DFT results

Calculations on palladium copper germanide (Pd8CuGe2) (No. 71) with PET-OMat-S (machine-learned potential) yield a VRH shear modulus G of 44.19 GPa, a Hill-averaged Young's modulus of 120.8 GPa, a Poisson's ratio ν_H in the Hill approximation of 0.366, an aggregate compressional wave velocity V_P of 4.462 km/s, an isotropic aggregate V_S of 2.050 km/s and an elastic Debye temperature θ_D of 277.5 K.
With PET-MAD-S 1.6 (machine-learned potential), we obtain for LaY5As3P3 (No. 8) a VRH shear modulus G of 55.03 GPa, a Hill-averaged Young's modulus of 133.1 GPa, a highest zone-center phonon frequency of the computed cell of 272.3 cm-1, a formation energy referenced to the C2/m phases of LaY5As6 and LaY5P6 of 0.804 meV/atom, a Poisson's ratio ν_H in the Hill approximation of 0.209 and an aggregate compressional wave velocity V_P of 5.432 km/s.